First-principles data

Compound; Symmetry; Functional; Result
tetragonal Sc5ZrNi4; No. 123; r²SCAN; "average Bader volume of Sc 11.6 Å^3; average Bader volume of Zr 29.7 Å^3; average Bader volume of Ni 21.1 Å^3"
monoclinic RbKIn2Br4; No. 10; r2SCAN+rVV10; "average Bader volume of Rb 28.4 Å^3; average Bader volume of K 22.4 Å^3; average Bader volume of In 32.7 Å^3; average Bader volume of Br 44.2 Å^3"
orthorhombic Au4GaSn; No. 36; r²SCAN; "average Bader volume of Au 21.0 Å^3; average Bader volume of Ga 12.8 Å^3; average Bader volume of Sn 20.0 Å^3"
K2Tl2OsO6; C2/m; r²SCAN; "average Bader volume of K 19.0 Å^3; average Bader volume of Tl 29.0 Å^3; average Bader volume of Os 9.1 Å^3; average Bader volume of O 15.1 Å^3"